- orthorhombic CaMnOS in Cmc21: LDA (remark: not the ground state) hole mass (harmonic mean over directions) 1.551 m_e, largest spin moment on one atom 4.662 μB
- monoclinic AcCN2F in P21/m: mBEEF hole mass (harmonic mean over directions) 1.063 m_e
- Ti3FeRu5Si3 in Imm2: HISS+SOC hole mass (harmonic mean over directions) 0.284 m_e, energy of mixing from TiFe2Si and TiRu2Si in the Fm-3m structure 15.54 meV/atom
- ZrSe2 in P63mc, sheet, 1 layer: r2SCAN+rVV10 hole mass (harmonic mean over directions) 0.199 m_e
- orthorhombic Cs2GeF2Br2Cl2 in Fmmm: PBEsol (remark: doubtful) hole mass (harmonic mean over directions) 1.231 m_e
- triclinic SrCaIn2Al2TeSe7 in P1: PBEsol (remark: doubtful) hole mass (harmonic mean over directions) 0.691 m_e
- tetragonal CdBe2HgTe4 in I-42m: HSE06 hole mass (harmonic mean over directions) 0.242 m_e, energy of mixing from CdHg3Te4 and CdBe3Te4 in the I-42m structure 33.03 meV/atom
- Au3Al3Se5S in Cm: r²SCAN (remark: doubtful) hole mass (harmonic mean over directions) 0.534 m_e
- ScGa2CrO6 in R3: PBEsol (remark: doubtful) hole mass (harmonic mean over directions) 4.074 m_e
- trigonal Na2Nb2Se3S in P3m1: PBEsol hole mass (harmonic mean over directions) 0.709 m_e, shear modulus (Hill average) 44.99 GPa, Young's modulus (Hill average) 111.4 GPa, elastic constant C11 146.4 GPa, elastic constant C12 42.45 GPa
- RbKPtTe2 in Imm2: AM05 (remark: doubtful) hole mass (harmonic mean over directions) 1.731 m_e
- monoclinic Al3Ga5As7Sb in Pm: r²SCAN hole mass (harmonic mean over directions) 0.200 m_e
- monoclinic Sr2Sb2O2Se3 in C2/m: r²SCAN hole mass (harmonic mean over directions) 0.359 m_e, median energy of the optical transitions 3.028 eV
- monoclinic Ag2CdSiS3Se in Cm: r2SCAN+rVV10 hole mass (harmonic mean over directions) 1.008 m_e
- monoclinic Ag2Al2SO3 in C2: TASK hole mass (harmonic mean over directions) 2.020 m_e
- orthorhombic Cs2MgZnTl2F8 in Amm2: r²SCAN hole mass (harmonic mean over directions) 1.442 m_e, energy of mixing from CsMgTlF4 and CsZnTlF4 in the I4mm structure 0.796 meV/atom
- monoclinic SnInS2Br in P21/m: rev-vdW-DF2 (remark: doubtful) hole mass (harmonic mean over directions) 0.529 m_e
- tetragonal RbLiCdTe2 in I-4m2: r²SCAN hole mass (harmonic mean over directions) 0.545 m_e, shear modulus (Hill average) 10.34 GPa, Young's modulus (Hill average) 26.47 GPa, elastic constant C11 46.63 GPa, elastic constant C12 6.33 GPa, elastic constant C13 10.44 GPa
- rhombohedral Li2TlAsI6 in R-3: MS2 hole mass (harmonic mean over directions) 0.562 m_e
- monoclinic ScBiSe3 in P21/m: BEEF-vdW hole mass (harmonic mean over directions) 0.533 m_e
- tetragonal HfGeO4 in I41/amd: MS2 hole mass (harmonic mean over directions) 2.385 m_e
- monoclinic LiHf2N3 in C2/m: r²SCAN (remark: doubtful) hole mass (harmonic mean over directions) 0.770 m_e
- cubic Ca6HfO8 in Fm-3m: TASK hole mass (harmonic mean over directions) 1.552 m_e
- triclinic Al2Ga2PAs2Sb in P1: optB88-vdW hole mass (harmonic mean over directions) 0.143 m_e, energy of mixing from Ga4PAs2Sb and Al4PAs2Sb in the I-4 structure 3.871 meV/atom
- tetragonal Fr2SnI4 in I4/mmm: r²SCAN hole mass (harmonic mean over directions) 0.144 m_e
- monoclinic YAgSe2 in P2/m: r²SCAN hole mass (harmonic mean over directions) 0.688 m_e, shear modulus (Hill average) 17.76 GPa, Young's modulus (Hill average) 47.63 GPa, Poisson's ratio (Hill average) 0.341, longitudinal speed of sound in a polycrystal 3.627 km/s, transverse speed of sound in a polycrystal 1.782 km/s
- orthorhombic Zn2GaNO2 in Cmc21: r²SCAN hole mass (harmonic mean over directions) 0.664 m_e
- monoclinic ordered GaSe0.375S0.625 in Cm: rev-vdW-DF2 hole mass (harmonic mean over directions) 0.308 m_e, energy of mixing from GaSe and GaS in the P-6m2 structure 6.287 meV/atom
- trigonal Ca6SO2Cl6 in P-31m: HISS hole mass (harmonic mean over directions) 1.772 m_e
- trigonal Ba2SH2 in P-3m1: r²SCAN hole mass (harmonic mean over directions) 0.721 m_e
- rhombohedral Bi2Te3 in R3m: r2SCAN+D4 hole mass (harmonic mean over directions) 0.244 m_e; vs expt.: Bi2Te3 (R-3m): hole mass 0.21 m_e (300 K)
- cubic Zr3TiNi4Ge4 in P-43m: r²SCAN hole mass (harmonic mean over directions) 0.598 m_e, shear modulus (Hill average) 88.80 GPa, Young's modulus (Hill average) 222.7 GPa, energy of mixing from TiNiGe and ZrNiGe in the F-43m structure 14.35 meV/atom, Poisson's ratio (Hill average) 0.254, longitudinal speed of sound in a polycrystal 6.118 km/s